GGA-PBEsol run on Cu (Fm-3m), interstitial He, in the lowest form on its migration path (remark: this method missed its lab check) finished: relaxation volume = 10.1 Å^3
DD-PBE0 on HSE06 geometries run on alpha-Al2O3 (#167), C dopant on an O site, charge +1, spin 1/2, about C1 symmetry, nucleus: Al with 5 O at 1.87 to 2.02 Å and 1 C at 1.94 Å, 1.94 Å from the atom with the most spin (remark: this charge is never the stable one; the isotropic part lacks core polarization) finished: ²⁷Al isotropic hyperfine coupling constant = -37.1 MHz, ²⁷Al anisotropic hyperfine constant b (A∥ = a + 2b) = 0.50 MHz
r²SCAN run on underdense amorphous InGaZnO4 of density 5.24 g/cm³, O atom (bonded to 1 In, 1 Ga and 1 Zn at 1.77 to 2.11 Å), quenched sample no. 7, free of defects (remark: such values missed their lab check; a learned potential made the glass) finished: C_Q (e²qQ/h) of ¹⁷O = 4.97 MHz, quadrupolar asymmetry = 0.65
harmonic transition-state theory on RPBE//rev-vdW-DF2 run on reaction CHCHCHCHC* + O* → CCHCHCHC* + OH* on the Ru(10-15) surface finished: log10 of the forward rate constant in site⁻¹ s⁻¹ at 200 °C and unit coverages = -3.0, log10 of the forward rate constant in site⁻¹ s⁻¹ at 300 °C and unit coverages = -0.2, log10 of the forward rate constant in site⁻¹ s⁻¹ at 400 °C and unit coverages = 1.8, log10(k_rev/s⁻¹) at 300 °C, per site at unit coverages = -3.9
LDA run on rutile TiO2 with 1 Nd_Ti and 1 H_i per 8-f.u. cell, lowest-energy configuration found, relaxed to zero stress, space group P1, parent rutile axes with a ≤ b (remark: not checked against measurements; the rutile cell is partly reconstructed; the cell is polar, so this may be a frozen ferroelectric's response; undoped rutile TiO2 comes out much too soft; includes local shifts around the defects) finished: ionic polarisation (point-charge model, formal valences) = 21.9 μC/cm2
B2GP-PLYP-D3(BJ)//ωB97X-D3(BJ) run on gas-phase ion-pair formation e⁻ + GeCl3(OSiMe3) → GeCl2(OSiMe3)⁺ + Cl⁻ + e⁻ (remark: not checked against measurements) finished: 0 K thermochemical threshold energy = 8.08 eV
r²SCAN run on InGaZnO4 (R3m) with Ta on 25% of the Zn sites (3.1×10²¹ cm⁻³), crystal with Ga and Zn in separate layers, periodic array of neutral dopants, at the undoped r2SCAN lattice, site symmetry m, no spin-orbit coupling (remark: not checked against measurements) finished: calculated undoped band-gap energy E_g0 = 1.748 eV
B2GP-PLYP-D3(BJ)//ωB97X-D3(BJ) run on gas-phase dissociative electron attachment e⁻ + SiF2(NHMe) → SiF2⁻ + NHMe (remark: not checked against measurements) finished: 0 K thermochemical threshold energy = 2.06 eV
HSE06 on r2SCAN+rVV10 geometries run on polar Pca2₁ phase of HfO2 with 18.8 cat.% Ga and compensating vacancies on 4.69% of O sites, fully relaxed, single Hf26Ga6O61 SQS (remark: not checked against measurements) finished: calculated energy gap (counting any defect levels) = 5.36 eV
harmonic transition-state theory on optB88-vdW//rev-vdW-DF2 run on the reaction OH* → H* + O* on Si-terminated tetragonal MoSi2(112) (remark: the same calculation in rev-vdW-DF2 missed its lab check on barriers; the surface itself rearranges) finished: log₁₀ of the forward rate constant k_f (s⁻¹) at 200 °C = -1.9, log₁₀ of the forward rate constant k_f (s⁻¹) at 300 °C = 0.6, log₁₀ of the forward rate constant k_f (s⁻¹) at 400 °C = 2.3, log10(k_rev/s⁻¹) at 300 °C, per site at unit coverages = -0.8
RPBE at r2SCAN's lattice run on β-Si3N4 (P63/m), P on Si's site next to a vacancy of Si, charge -3, Cs symmetry (remark: further local modes may be missing) finished: shortest P–N bond length at the defect = 1.511 Å
PBEsol + Boltzmann transport run on D022 Al3Hf(112) under a thin melt-quenched SiO2 layer, 39 atoms/nm² layer, averaged over 2 samples, 116 Å² surface cell (remark: the same calculation in r2SCAN missed its lab check on pure metals; a learned potential made the layer) finished: diffuse scattering fraction 1 - p (0 for specular scattering) = 0.891, resistivity size-effect coefficient per surface, Δρ × t, thick-film limit, average over current directions = 23.55 μΩ cm nm, Δρ·d per surface, thick-film limit, I ∥ [11-1] = 27.84 μΩ cm nm, Δρ·d per surface, thick-film limit, I ∥ [1-10] = 19.24 μΩ cm nm
r2SCAN+rVV10 run on otherwise H-covered 4H-SiC(000-1) with bilayer steps, reaction AlCl3(g) → AlCl2* + Cl* (dissociative adsorption) at two neighbouring atoms of a step's edge (bare Si and bare Si), 2.62 nm² cell (remark: a structure isn't fully relaxed; its electronic state is in doubt) finished: zero-point vibrational contribution to ΔE_ads in the pre-reaction state = 0.06 eV
r2SCAN+rVV10 run on antipolar Pbca ZrO2 co-doped with 6.25% La and 3.12% Si on the cation sublattice and charge-compensated by 1.56% vacancies on the O sublattice, fully relaxed, single Zr29La2SiO63 SQS finished: average volume per cation = 34.34 Å^3
r²SCAN run on Cl substituting for Al at the metastable form of the coincidence interface of RuAl(110) with O-terminated α-quartz SiO2(0001), solute at an Al site, 0.7 Å from the interface plane, 1.26 nm² of interface per solute atom, matching 10:6 surface unit cells, rotated 0°, SiO2 at 1.1% and -1% strain (remark: not checked against measurements; an idealized interface, with no sites tried inside the SiO2; the partner has distorted; the clean interface may be only metastable; may not be fully relaxed; the host has moments that may be an artifact; the interface was relaxed in a higher electronic state; the solute relaxes over 1 Å off that site) finished: segregation energy E_seg (zero: solute substituting in bulk RuAl, negative: bound) = -3.46 eV
r2SCAN ΔSCF run on α-quartz SiO2, P dopant on a Si site paired with a Si vacancy, charge -3, atom: P with 4 O at 1.46 to 1.60 Å, part of the defect (remark: such values missed their lab check, which had only other elements; an unsure alignment) finished: ΔE_B(P 2p) relative to P_Si (q = +1) = -4.47 eV, initial-state contribution to the P 2p core-level shift relative to substitutional P on the Si site in charge state +1 = -4.45 eV
optB88-vdW//r2SCAN+rVV10 run on TiN(100) (clean surface), reaction Ru(C6H6)(chd) → Ru(chd)* + C6H6* (Ru(C6H6)(chd) = (benzene)(1,3-cyclohexadiene)ruthenium) at a full inhibitor layer of butanethiol (bound by BuSH → C4H9S* + ½ H2; 5.6 per nm²), 1.78 nm² of surface per supercell (remark: not checked against measurements; from a constrained structure, not a true saddle; its electronic state is in doubt; the inhibitors move aside, over an unknown barrier; the reference layer relaxed to a lower form) finished: surface reaction barrier starting from the adsorbed state = 6.46 eV
PBE0-D3(BJ)//ωB97X-D3(BJ) run on the gas-phase dissociation GaCp → Ga + Cp (remark: not checked against measurements) finished: 0 K bond dissociation energy = 3.60 eV
PBE0-D3(BJ) run on gaseous As(OH)3 finished: magnitude of the dipole moment = 1.86 D, orbital energy of the HOMO = -8.21 eV, calculated E_LUMO − E_HOMO = 7.66 eV, zero-point vibrational energy = 108.0 kJ mol⁻¹, S⦵(298 K) = 331 J/(mol K), harmonic wavenumber of the strongest infrared band = 679 cm⁻¹
HSE06 on r2SCAN geometries run on amorphous In-Ga oxide (In:Ga = 1:2), O atom (bonded to 3 Ga at 1.85 to 1.95 Å), defect-free, quenched sample 2 (remark: such values missed their lab check; a learned potential made the glass) finished: C_Q (e²qQ/h) of ¹⁷O = 4.34 MHz
rev-vdW-DF2 run on OOH adsorbed on Pt(111) (remark: this method missed its lab check; some starts fell apart, so it may be short-lived) finished: formation energy referenced to gas-phase H2O and H2 = 3.55 eV
GGA-PBEsol run on ZB GaAs, P hopping between interstitial positions, path: the lowest for long-range travel, charge +1 finished: migration barrier E_m = 0.53 eV
RPBE//r2SCAN+rVV10 run on initially unpassivated nickel (100) surface with hydrogen adsorbed to an areal density of 4.2 atoms/nm², reaction H(g) → H(surface), periodic surface cell, 0.96 nm² in area (remark: r2SCAN+rVV10 missed its lab check; a rebuilt layer, which a real surface needn't reach; its electronic state is in doubt) finished: mean reaction energy between zero coverage and this coverage = -2.73 eV
r²SCAN run on Mo (#229), under uniaxial strain perpendicular to (111), in-plane lattice parameters fixed (remark: past the first instability in r2SCAN) finished: dilatation at 33% applied strain in tension = 33.0 %, dilatation at 36% applied strain in tension = 36.0 %, dilatation at 39% applied strain in tension = 39.0 %, dilatation at 42% applied strain in tension = 42.0 %, dilatation at 45% applied strain in tension = 45.0 %, dilatation at 48% applied strain in tension = 48.0 %